Simulation summary

niobium nitride (space group P-6m2), gallium diffusion by exchange with a vacancy, replacing nitrogen, with a nitrogen-site vacancy as its partner
functional: optB86b-vdW on r2SCAN geometries
remark: the same calculation in r2SCAN missed its lab check
activation energy of diffusion at a fixed vacancy concentration: 2.68 eV

tantalum disilicide (space group P6222), rhodium diffusion by exchange with a vacancy, replacing tantalum, with a tantalum-site vacancy as its partner
functional: DFT-r2SCAN
remark: this method missed its lab check; an upper bound; a lower path may be missing
activation energy of diffusion at a fixed vacancy concentration: 5.30 eV

Ta2AlC (space group P63/mmc), nickel diffusion by exchange with a vacancy, replacing aluminum, with an aluminum-site vacancy as its partner
functional: RPBE on r2SCAN geometries
remark: the same calculation in r2SCAN missed its lab check; a lower path may be missing
activation energy of diffusion at a fixed vacancy concentration: 0.77 eV

vanadium aluminum carbide (space group P63/mmc), magnesium diffusion by exchange with a vacancy, replacing aluminum, with an aluminum-site vacancy as its partner
functional: DFT-r2SCAN
remark: this method missed its lab check
activation energy of diffusion at a fixed vacancy concentration: 0.96 eV